Computed values

According to HSE06 + SOC, In0.75Ga0.25As/AlSb on GaSb(110) has a conduction-band offset (AlSb minus In0.75Ga0.25As) of 1.48 eV, a valence-band offset (In0.75Ga0.25As minus AlSb) of -0.166 eV, a calculated E_g(In0.75Ga0.25As) of 0.118 eV and a calculated E_g(AlSb) of 1.43 eV. According to a dielectric-dependent hybrid + SOC, the NaTaO3/CaTiO3 heterojunction, (001) orientation, at the in-plane lattice constant of CaTiO3 (remark: this method failed a lab check: barrier for electrons) has a conduction-band offset (CaTiO3 minus NaTaO3) of -0.121 eV. According to a dielectric-dependent hybrid + SOC, the BiAlO3/NaSbO3 heterojunction, (001) orientation, at the in-plane lattice constant of NdGaO3 (remark: this method failed a lab check: barrier for electrons) has a conduction-band offset (NaSbO3 minus BiAlO3) of -0.580 eV. According to HSE06 + SOC, the CdTe/MgSTe (87.5% Te) heterojunction, (110) orientation, at the in-plane lattice constant of CdTe has a conduction-band offset (MgS0.125Te0.875 minus CdTe) of 0.656 eV, a valence-band offset (CdTe minus MgS0.125Te0.875) of 0.608 eV, a calculated E_g(CdTe) of 1.27 eV and a calculated E_g(MgS0.125Te0.875) of 2.53 eV. According to HSE06 + SOC, the InGaAs (75% In)/GaAsSb (93.75% Sb) heterojunction, (001) orientation, at the in-plane lattice constant of InP has a conduction-band offset (GaAs0.0625Sb0.9375 minus In0.75Ga0.25As) of 0.958 eV, a valence-band offset (In0.75Ga0.25As minus GaAs0.0625Sb0.9375) of -0.718 eV, a calculated E_g(In0.75Ga0.25As) of 0.448 eV and a calculated E_g(GaAs0.0625Sb0.9375) of 0.688 eV. According to HSE06 + SOC, the ZnCdSe (37.5% Zn)/MgSeTe (25% Te) heterojunction, (001) orientation, at the in-plane lattice constant of InP has a conduction-band offset (MgSe0.75Te0.25 minus Zn0.375Cd0.625Se) of 1.07 eV, a valence-band offset (Zn0.375Cd0.625Se minus MgSe0.75Te0.25) of 0.144 eV, a calculated E_g(Zn0.375Cd0.625Se) of 1.62 eV and a calculated E_g(MgSe0.75Te0.25) of 2.84 eV. At the HSE06 + SOC level, the AlGaAs (6.25% Al)/InAlP (25% In) heterojunction, (001) orientation, at the in-plane lattice constant of GaAs shows a conduction-band offset (In0.25Al0.75P minus Al0.0625Ga0.9375As) of -0.116 eV, a valence-band offset (Al0.0625Ga0.9375As minus In0.25Al0.75P) of 0.791 eV, a calculated E_g(Al0.0625Ga0.9375As) of 1.37 eV and a calculated E_g(In0.25Al0.75P) of 2.05 eV. At the HSE06 + SOC level, the In0.125Ga0.875As0.625Sb0.375/Al0.5Ga0.5As0.3125Sb0.6875 heterojunction, (001) orientation, at the in-plane lattice constant of InP shows a conduction-band offset (Al0.5Ga0.5As0.3125Sb0.6875 minus In0.125Ga0.875As0.625Sb0.375) of 0.678 eV, a valence-band offset (In0.125Ga0.875As0.625Sb0.375 minus Al0.5Ga0.5As0.3125Sb0.6875) of -0.0151 eV, a calculated E_g(In0.125Ga0.875As0.625Sb0.375) of 0.596 eV and a calculated E_g(Al0.5Ga0.5As0.3125Sb0.6875) of 1.26 eV.